DFT results

- WSiC2 (P3m1, No. 156): MACE-MPA-0 (machine-learned potential) elastic constant C44 69.19 GPa, Poisson's ratio (Hill average) 0.283, longitudinal speed of sound in a polycrystal 5.737 km/s, transverse speed of sound in a polycrystal 3.158 km/s, elastic Debye temperature 462.8 K
- cubic SrF2 (Fm-3m), +0.75% biaxial strain in the (110) plane: GW (G0W0@PBEsol) theoretical smallest direct gap 10.30 eV
- AlBAs2 (R3m, No. 160): HSE06@PBE theoretical smallest direct gap 1.307 eV
- Ta2MoCN2 (Amm2, No. 38): DFT-PBEsol density of states within about 0.2 eV of the Fermi level 0.177 states/eV per atom, shear modulus (Hill average) 185.7 GPa, Young's modulus (Hill average) 467.9 GPa, Drude plasma energy (mean over directions) 3.594 eV, resistivity times mean free path, ρλ (mean over directions) 21.83 10⁻¹⁶ Ω m², Poisson's ratio (Hill average) 0.260